Calculated properties

At the r2SCAN+rVV10 level, the band of the C-H stretch of CH bonded to two C and Ru (5 modes per cell) at the reacting site after the step O-H* + RuCp2 → O-Ru(C5H5)* + CpH on (101) surface of α-cristobalite SiO2 with 4.9 Q³ silanols/nm² (1.6 nm² surface cell) (remark: such values missed their lab check in r2SCAN+rVV10; the product may have lower forms) shows a minimum harmonic wavenumber among the band's modes of 3195 cm⁻¹ and a highest harmonic frequency in the band of 3223 cm⁻¹.
At the r2SCAN+rVV10 level, the band of the antisymmetric C-H stretch of CH3 bonded to C (6 modes per cell) at the reacting site after the step Si-H* + Hf(NEtMe)4 → Si-Hf(NEtMe)3* + HNEtMe on Si(111) slab with a single H atom adsorbed on every top-layer atom (1.2 nm² surface cell) (remark: the product may have lower forms) shows a minimum harmonic wavenumber among the band's modes of 3085 cm⁻¹, a highest harmonic frequency in the band of 3096 cm⁻¹, a harmonic frequency (E ⊥ surface) of 3087 cm⁻¹ and an ω_harm (E ∥ surface) of 3092 cm⁻¹.